DFT results

tetragonal WSi$_{2}$ [I4/mmm, No. 139] | BEEF-vdW, with its ensemble's spread | ΔH$_{f}$: -0.32 eV atom⁻¹ [measured: formation enthalpy -91.5 kJ/mol (tetragonal)]
sinoite (Si$_{2}$ON$_{2}$) | BEEF-vdW | elastic stiffness constant C$_{33}$: 323 GPa | elastic stiffness constant C$_{44}$: 137 GPa | elastic stiffness constant C$_{66}$: 74.2 GPa
KCu4AsS4 [P21] | revPBE+D3 | cell parameter a: 6.398 Å | b lattice parameter: 6.203 Å | unit-cell parameter c: 9.366 Å | unit-cell angle β: 101.81 °
Ga$_{2}$EuSe$_{4}$ [Fddd, No. 70], based on the r²SCAN-rVV10 crystal structure | r2SCANh | computed E$_{gap}$: 1.36 eV
CdCl2-type NiI2 [R-3m] | r2SCAN, with HSE06's ε∞ | static ε$_{r}$: 6.7 [measured: static permittivity 6.2 (along c, infrared reflectivity)]
MnPSe$_{3}$ [R-3, No. 148] | PBE0 | mean atomic volume: 26.8 Å3/atom
LiNb3O8 [P21/c] | RPBE | static ε$_{r}$: 39.6 [measured: static permittivity 34 (ceramic, at microwave frequency)]
Cu$_{3}$Ba$_{2}$O$_{4}$Cl$_{2}$ [I4/mmm, No. 139] | MS2 | total magnetic moment per atom: 0.09 μB/atom